Simulation summary

compound & space group & system & theory & remark & result \\
\hline
KNb₄O₅F & #123 & at the r2SCAN equilibrium geometry & r2SCAN with spin–orbit coupling & - & ballistic conductance per unit area across the (001) plane 0.0757 ×10¹⁵ S/m²; ballistic conductance per unit area across the (100) plane 0.278 ×10¹⁵ S/m²; ballistic conductance per unit area across the (110) plane 0.246 ×10¹⁵ S/m²; ballistic conductance per unit area across the (101) plane 0.249 ×10¹⁵ S/m²; ballistic conductance per unit area across the (111) plane 0.236 ×10¹⁵ S/m² \\
Cu3Au-type ScIr₃ & - & - & TASK & not checked against measurements & ballistic conductance per unit area across the (001) plane 1.17 ×10¹⁵ S/m²; ballistic conductance per unit area across the (110) plane 1.16 ×10¹⁵ S/m²; ballistic conductance per unit area across the (111) plane 1.15 ×10¹⁵ S/m²; ballistic conductance per area, mean over all planes 1.17 ×10¹⁵ S/m² \\
YPtIn & #189 & at the r2SCAN equilibrium geometry & r2SCAN with spin–orbit coupling & - & ballistic conductance per unit area across the (0001) plane 0.531 ×10¹⁵ S/m²; ballistic conductance per unit area across the (101̄0) plane 0.299 ×10¹⁵ S/m²; ballistic conductance per unit area across the (112̄0) plane 0.302 ×10¹⁵ S/m²; ballistic conductance per unit area across the (101̄1) plane 0.515 ×10¹⁵ S/m² \\
LaNiSn₂ & #63 & geometry optimized at the r²SCAN level, axis convention a < c < b & GGA-PBEsol & - & ballistic conductance per unit area across the (111) plane 0.438 ×10¹⁵ S/m² \\
BaPdSb₂ & #63 & geometry optimized at the r²SCAN level, axis convention a < c < b & r²SCAN & without dispersion, so weakly bound layers or chains may lie too far apart & ballistic conductance per unit area across the (111) plane 0.313 ×10¹⁵ S/m² \\
ZrAu₃ & #59 & geometry optimized at the r²SCAN level, axis convention a < c < b & r2SCAN with spin–orbit coupling & - & ballistic conductance per unit area across the (001) plane 0.372 ×10¹⁵ S/m²; ballistic conductance per unit area across the (100) plane 0.424 ×10¹⁵ S/m²; ballistic conductance per unit area across the (010) plane 0.631 ×10¹⁵ S/m²; ballistic conductance per unit area across the (110) plane 0.503 ×10¹⁵ S/m²; ballistic conductance per unit area across the (101) plane 0.431 ×10¹⁵ S/m²; ballistic conductance per unit area across the (011) plane 0.514 ×10¹⁵ S/m² \\
TiRuSi & #62 & r2SCAN-relaxed structure, b < a < c & LAK & - & ballistic conductance per unit area across the (001) plane 0.114 ×10¹⁵ S/m²; ballistic conductance per unit area across the (100) plane 0.0864 ×10¹⁵ S/m²; ballistic conductance per unit area across the (010) plane 0.109 ×10¹⁵ S/m²; ballistic conductance per unit area across the (110) plane 0.102 ×10¹⁵ S/m²; ballistic conductance per unit area across the (101) plane 0.102 ×10¹⁵ S/m²; ballistic conductance per unit area across the (011) plane 0.116 ×10¹⁵ S/m² \\
Au₃In & #59 & cell chosen so that a < b & r2SCAN with spin–orbit coupling & not checked against measurements & ballistic conductance per unit area across the (111) plane 0.772 ×10¹⁵ S/m²; ballistic conductance per area, mean over all planes 0.762 ×10¹⁵ S/m² \\